First-principles data

Q: What does r2SCAN+SOC give for Ti2TaVC2 in Cm?
A: The N(E) within ~0.2 eV of EF is 0.711 states/eV per atom.

Q: What does HSE06 give for TiSiC2 in P-4m2, tetragonal?
A: The computed minimum direct energy gap is 1.057 eV.

Q: What does PBEsol give for BaIrPdO6 in P312, trigonal (-1.6% biaxial strain in the (0001) plane)?
A: The softest optical mode frequency at q = 0 (negative if unstable) is 87.67 cm-1.

Task: estimate the PBEsol+SOC result for BaSrFe2O6 in Fm-3m, cubic.
Answer: N(E) within ~0.2 eV of EF 0.226 states/eV per atom, largest on-site spin moment 2.785 μ_B and largest magnitude of the atomic orbital moment μL 0.025 μ_B